* rhombohedral CaMgSc4O8 (R3m), cadmium substitutional on scandium (4-fold site), 1 out of 16: r²SCAN total spin moment ms of the cell 1 μB, highest spin magnetic moment among all atomic sites 0.142 μB
* Ge2ZrTiO6 (R3m), Al substituting for Ge (site 2 of 2), 1 in 6: PBEsol total spin moment ms of the cell 1 μB, highest spin magnetic moment among all atomic sites 0.103 μB
* hexagonal LaYO3 (lanthanum yttriate) (P-6m2), neutral yttrium monovacancy, periodic cell with 30 atoms: r²SCAN total spin moment ms of the cell 3 μB, highest spin magnetic moment among all atomic sites 0.251 μB
* SiCl2 (Pnma), neutral Si-on-Cl antisite (site 1 of 2), 24-atom cell: PBEsol total spin moment ms of the cell 1.003 μB, highest spin magnetic moment among all atomic sites 0.250 μB
* Sr3Al2MoO9 (P-3m1), neutral Sr vacancy (site 2 of 2), 45-atom cell: PBEsol total spin moment ms of the cell 2 μB, highest spin magnetic moment among all atomic sites 0.222 μB
* Ag6SiSO8 (I41/amd), Mn substituting for Ag (4-fold site), 1 in 12: r²SCAN (remark: doubtful: the moment doesn't fit the electron count, so bands are partly filled on this k-mesh) total spin moment ms of the cell 4.982 μB, highest spin magnetic moment among all atomic sites 4.349 μB
* CaFAt, lutetium substitutional on calcium in a sheet, 1 out of 8: r2SCAN+rVV10 total spin moment ms of the cell 1 μB, highest spin magnetic moment among all atomic sites 0.269 μB
* monoclinic Ca2Ta2O7 (calcium pyrotantalate) (C2/m), molybdenum substitutional on tantalum, 1 out of 6: PBEsol total spin moment ms of the cell 1 μB
* 3R beta-CuCNS (R3m), aluminum substitutional on carbon, 1 out of 13: PBEsol total spin moment ms of the cell 1 μB, highest spin magnetic moment among all atomic sites 0.390 μB
* orthorhombic LiScTi2O6 (Pmc2_1), lead substitutional on lithium, 1 out of 4: r²SCAN total spin moment ms of the cell 1 μB, highest spin magnetic moment among all atomic sites 0.132 μB
* antiferrodistortive strontium titanium trioxide, iridium substitutional on strontium, 1 out of 8: r²SCAN total spin moment ms of the cell 3 μB, highest spin magnetic moment among all atomic sites 2.145 μB
* TlBr2I (P63/mmc), S substituting for I, 1 in 8: SCAN+rVV10 total spin moment ms of the cell 1 μB, highest spin magnetic moment among all atomic sites 0.456 μB